Simulation summary

| Formula | Space group | Case | Functional | Density of states within about 0.2 eV of the Fermi level [states/eV per atom] |
|---|---|---|---|---|
| Ta3Ag2(110) slab | I4/mmm, No. 139 | 7.1-Å-thick slab | r²SCAN+SOC | 0.658 |
| Ti3TaSn2 | P-3m1, No. 164 | - | vdW-DF-C09 | 0.768 |
| BaPd2Ga(11-20) slab | R-3m, No. 166 | 6.6-Å-thick slab | HSE06 hybrid DFT | 0.391 |
| HfMn2P2 | I4/mmm, No. 139 | - | r2SCAN meta-GGA | 0.646 |